compound  space group  case  functional  result
Li5Al3Mo2O10  Pc  -  r2SCAN+U  density 3.83 g/cc; decomposition energy ΔEd (compound minus competing phases) 17 meV per atom
WRe2B3  P-62m  -  r2SCAN  density 15.03 g/cc; E_coh 7.12 eV/atom; total density of states (TDOS) at EF 0.395 per eV per atom
Ca2CrN3  P-1  -  r2SCAN  density 3.55 g/cc; E_coh 4.82 eV/atom
Ca5Pb3  P6_3/mcm  -  r2SCAN+rVV10  density 5.23 g/cc; decomposition energy ΔEd (compound minus competing phases) 29 meV per atom; E_coh 3.22 eV/atom; total density of states (TDOS) at EF 0.72 per eV per atom
Ti2MnCo2Sb3  P3m1  -  r2SCAN  density 7.15 g/cc; decomposition energy ΔEd (compound minus competing phases) 97 meV per atom; E_coh 4.17 eV/atom; total density of states (TDOS) at EF 0.24 per eV per atom
Y(BH4)3  P-43m  -  r2SCAN+rVV10  density 1.27 g/cc; decomposition energy ΔEd (compound minus competing phases) 60 meV per atom; E_coh 3.48 eV/atom
Li3Mn2Cr3S8  P-3m1  -  r2SCAN+rVV10  density 3.57 g/cc; decomposition energy ΔEd (compound minus competing phases) 31 meV per atom; E_coh 4.21 eV/atom
Tl3CdSbO4  P-1  -  r2SCAN+rVV10  density 8.25 g/cc; decomposition energy ΔEd (compound minus competing phases) 179 meV per atom; E_coh 3.44 eV/atom
Li2Cu3Zn  R-3m  -  r2SCAN  density 5.42 g/cc; E_coh 2.82 eV/atom; total density of states (TDOS) at EF 0.29 per eV per atom
K2CrCl4  P21/c  -  r2SCAN  density 2.32 g/cc; decomposition energy ΔEd (compound minus competing phases) 8 meV per atom; E_coh 3.38 eV/atom
MnWMoO7  R3  -  r2SCAN+U  density 3.73 g/cc; decomposition energy ΔEd (compound minus competing phases) 73 meV per atom
NpIrSi  Pnma  -  PBE  density 14.39 g/cc; decomposition energy ΔEd (compound minus competing phases) 20 meV per atom; E_coh 6.30 eV/atom; total density of states (TDOS) at EF 1.17 per eV per atom
K2AuSb  Cmcm  -  r2SCAN+rVV10  density 5.02 g/cc; decomposition energy ΔEd (compound minus competing phases) -37 meV per atom; E_coh 2.70 eV/atom
Zr2Pt2Pb  P42/mnm  no spin  r2SCAN  density 13.04 g/cc; E_coh 6.06 eV/atom; total density of states (TDOS) at EF 0.482 per eV per atom
LaIrC2  P4_1  -  PBE  density 9.62 g/cc; decomposition energy ΔEd (compound minus competing phases) 38 meV per atom; E_coh 7.13 eV/atom; total density of states (TDOS) at EF 0.19 per eV per atom
Cs2HgCl4  I4/mmm  -  r2SCAN+rVV10  density 4.25 g/cc; decomposition energy ΔEd (compound minus competing phases) -1 meV per atom; E_coh 2.82 eV/atom